First-principles data

Compound	Symmetry	Case	Functional	Remark	Result
MnTlCs<sub>2</sub>Cl<sub>6</sub>	-	film, in (110) orientation,, about 8 Å thick (on the ordered crystal's own axes)	PBEsol	-	E<sub>vac</sub> − E<sub>CBM</sub> 5.21 eV
silver(II) sulfate	I-4, no. 82	-	LDA	-	wavenumber of the lowest-lying optical phonon at the Brillouin zone centre (negative if imaginary) 31.55 cm⁻¹
Cr<sub>4</sub>V<sub>3</sub> (11-20)	R3m, no. 160	6.1 Å film	HSE06	doubtful: it includes the strain energy of another functional's geometry	E<sub>surf</sub> 3.49 J/m²
AuMoTi<sub>2</sub>	Fm-3m, no. 225	neutral Au-on-Ti antisite (AuTi), 32-atom cell, from the pure elements	r²SCAN	-	defect formation energy 1.09 eV
Ba<sub>3</sub>NF<sub>3</sub>	P2<sub>1</sub>/m, no. 11	-	r²SCAN	-	a-axis lattice constant 7.601 Å; unit-cell parameter b 4.052 Å; c-axis lattice parameter 10.60 Å; ρ<sub>calc</sub> 5.025 g/cc; avg. NN distance r<sub>NN</sub> 2.661 Å; conventional unit cell angle β 102.2 °
CuAuCa<sub>2</sub>	P4/mmm, no. 123	substitutional Zn impurity at the Cu site (ZnCu), 1 in 8	r²SCAN	-	substitutional energy -0.42 eV
CoMn<sub>2</sub>O<sub>6</sub>	C2/m, no. 12	two-dimensional (2D) nanosheet, 2 layers	r²SCAN	not the ground state	largest atomic spin magnetic moment 2.688 Bohr magnetons
magnesium pyrovanadate (110)	C2/m, no. 12	10.1 Å film	r2SCAN+D3(BJ)	-	VBM depth below vacuum 7.86 eV